DFT results

HSE06 gives a neutral chlorine vacancy (next to 3 Cd) in a sheet of Cd2MgCl6 (27-atom supercell) a calculated max. energy gap near E_F of 2.885 eV, a calculated ε(lowest unoccupied) − ε(highest occupied) of 1.241 eV, a total spin magnetic moment of the cell of 1 μB and a maximum atom-resolved spin moment of 0.135 μB.

PBEsol predicts that AuKTe2 (space group P4/mbm) has a volume of 32.6 Å³ per atom.

LDA predicts that the (100) surface of TiPtNiZn (space group I-4m2) (7.6 Å film) has a DOS near E_F (about ±0.2 eV) of 0.795 states/eV per atom.

r²SCAN+rVV10 gives CdPb2Te3 (space group Immm) an E_f of -0.45 eV/atom.

HSE06 gives a (11-20)-oriented surface of NbLi2F6 (space group P-31m) (9.9 Å thick film) a calculated E_g of 0.00 eV.

PET-OMat-S (machine-learned potential) gives cobalt-site bismuth in D019 Co3Mo (space group P6_3/mmc) (sublattice concentration 1/18) a substitution energy of 3.26 eV.

SOGGA predicts that a film, in (001) orientation, of Mn6MoTi5 (thickness ≈ 12 Å, indexed as {110} in the underlying cubic cell, Hf substituted for the outermost Ti) has a magnetization M of 0.41 Bohr magnetons per atom.

HSE06 predicts that a neutral selenium vacancy (site 1 of 2) in BiSc4Se3 (space group Pmmm) (32-atom supercell) has a DOS near E_F (about ±0.4 eV) of 0.487 states/eV per atom.

HSE06 gives Lu2S3O (space group Cm) a reciprocal of the direction-averaged inverse hole effective mass of 0.980 m_e, a polycrystalline shear modulus in the Voigt-Reuss-Hill approximation of 33.82 GPa, a Hill-averaged Young's modulus of 88.91 GPa, an excess enthalpy over a mechanical mixture of C2/m LuO2 and C2/m LuS2 of 110.3 meV per atom, a Poisson's ratio (Voigt–Reuss–Hill average) of 0.315 and a longitudinal sound velocity v_l (polycrystalline) of 4.420 km/s.

r²SCAN gives cubic Laves phase Co2Ta a lattice constant a of 6.755 angstrom. As measured, Co2Ta (Fd-3m) has a = 6.72 Å (MgCu2 type (C15)).

SOGGA gives Mn3CrTe8 (space group R-3m) a DOS near E_F (about ±0.4 eV) of 0.493 states/eV per atom, an electron spin polarization in an energy window around E_F of 24.68 % and a maximum atom-resolved spin moment of 3.239 μB.

r²SCAN predicts that a neutral platinum vacancy in Pt2Zr2Mg (space group P4/mbm) (30-atom host supercell, chemical potentials taken from the elemental phases) has an E_form of 2.97 eV.